Simulation summary

| Crystal | Symmetry | System | Functional | Remark | Result |
|---|---|---|---|---|---|
| molybdenum monocarbide (MoC) | P-6m2, #187 | vacancy-mediated migration of Cd, substitutional on the C site, paired with V_C | PBEsol on r2SCAN geometries | not checked against measurements; an upper bound; activation energies built on it missed their lab check | Em in the (001) plane 2.47 eV; Em (3D), upper bound 4.43 eV; peak energy of the highest impurity–vacancy exchange step, measured from the most strongly bound impurity–vacancy pair 1.58 eV |
| zirconium disilicide (ZrSi2) | Cmcm, #63 | Cu interstitial migration, axis convention c < a < b | optB86b-vdW on r2SCAN geometries | not checked against measurements | Em in the (010) plane 2.23 eV; Em (3D), upper bound 3.95 eV; formation energy of the highest transition state for Cu migration, referenced to bulk Cu 2.97 eV |
| Ti2CN | I41/amd | In migration by the vacancy mechanism, an ordered alloy, on Ti's site, paired with a vacancy of Ti | optB86b-vdW on r2SCAN geometries | not checked against measurements; activation energies built on it missed their lab check | Em (3D) 4.25 eV; peak energy of the highest impurity–vacancy exchange step, measured from the most strongly bound impurity–vacancy pair 1.94 eV |
| diffusion of the pair of substitutional Ag and a vacancy on Al sites along the Σ5 (310)[001] symmetric tilt grain boundary in CsCl-type IrAl | - | - | RPBE | not checked against measurements | barrier height for diffusive migration along [001] 1.14 eV |